DFT results

Sr2Cu4GeAs3 in P-4m2, no. 115 was studied in r²SCAN, where its Bader volume averaged over Sr sites equals 17.8 Å^3, its Bader volume averaged over Cu sites equals 14.7 Å^3, its Bader volume averaged over Ge sites equals 20.2 Å^3 and its Bader volume averaged over As sites equals 23.5 Å^3.
Within r²SCAN+rVV10, BaY4Te6 in Cmcm is found to have a Bader volume averaged over Ba sites of 27.9 Å^3, a Bader volume averaged over Y sites of 17.0 Å^3 and a Bader volume averaged over Te sites of 43.9 Å^3.
Within r²SCAN, Ta2Mo3 in P4/mmm, no. 123 is found to have a Bader volume averaged over Ta sites of 15.4 Å^3 and a Bader volume averaged over Mo sites of 17.1 Å^3.
Within r²SCAN+rVV10, BaLaMnSe4 in Cmcm, no. 63 is found to have a Bader volume averaged over Ba sites of 26.1 Å^3, a Bader volume averaged over La sites of 23.7 Å^3, a Bader volume averaged over Mn sites of 10.3 Å^3 and a Bader volume averaged over Se sites of 31.8 Å^3.
LaGaSn2 in P4/mmm, no. 123 was studied in r²SCAN, where its Bader volume averaged over La sites equals 22.6 Å^3, its Bader volume averaged over Ga sites equals 23.2 Å^3 and its Bader volume averaged over Sn sites equals 28.7 Å^3.
Ca3ScGa4 in P4/mmm was studied in r²SCAN, where its Bader volume averaged over Ca sites equals 14.7 Å^3, its Bader volume averaged over Sc sites equals 12.7 Å^3 and its Bader volume averaged over Ga sites equals 31.2 Å^3.
C2H14B2N2 in P21/c, no. 14 was studied in r²SCAN+rVV10, where its Bader volume averaged over C sites equals 9.3 Å^3, its Bader volume averaged over H sites equals 7.6 Å^3, its Bader volume averaged over B sites equals 2.7 Å^3 and its Bader volume averaged over N sites equals 11.2 Å^3.
Within r²SCAN, La6Sn2Si in Amm2 is found to have a Bader volume averaged over La sites of 28.6 Å^3, a Bader volume averaged over Sn sites of 42.1 Å^3 and a Bader volume averaged over Si sites of 34.2 Å^3.
Within r²SCAN+U, NaNpVCl6 in P-31c is found to have a Bader volume averaged over Na sites of 9.8 Å^3, a Bader volume averaged over Np sites of 21.2 Å^3, a Bader volume averaged over V sites of 11.5 Å^3 and a Bader volume averaged over Cl sites of 32.6 Å^3.
Within r²SCAN, K2U2O7 in P21/c, no. 14 is found to have a Bader volume averaged over K sites of 19.5 Å^3, a Bader volume averaged over U sites of 14.9 Å^3 and a Bader volume averaged over O sites of 16.4 Å^3.
LaIrAl3 in I4mm was studied in r²SCAN, where its Bader volume averaged over La sites equals 22.1 Å^3, its Bader volume averaged over Ir sites equals 36.7 Å^3 and its Bader volume averaged over Al sites equals 14.1 Å^3.
KInMo2O8 in Pnma, no. 62 was studied in r²SCAN, where its Bader volume averaged over K sites equals 20.7 Å^3, its Bader volume averaged over In sites equals 11.4 Å^3, its Bader volume averaged over Mo sites equals 10.9 Å^3 and its Bader volume averaged over O sites equals 16.9 Å^3.
Within r²SCAN, La2Rh6Sb in C2/m is found to have a Bader volume averaged over La sites of 20.2 Å^3, a Bader volume averaged over Rh sites of 18.3 Å^3 and a Bader volume averaged over Sb sites of 20.2 Å^3.
La2MgPt2Al3 in Cm, no. 8 was studied in r²SCAN, where its Bader volume averaged over La sites equals 24.1 Å^3, its Bader volume averaged over Mg sites equals 8.7 Å^3, its Bader volume averaged over Pt sites equals 37.1 Å^3 and its Bader volume averaged over Al sites equals 14.4 Å^3.
Within r²SCAN, Zr5AlSb2 in I4/mcm is found to have a Bader volume averaged over Zr sites of 18.0 Å^3, a Bader volume averaged over Al sites of 21.9 Å^3 and a Bader volume averaged over Sb sites of 30.4 Å^3.
Within r²SCAN, CaAl6 in P4/nbm, no. 125 is found to have a Bader volume averaged over Ca sites of 14.3 Å^3 and a Bader volume averaged over Al sites of 20.8 Å^3.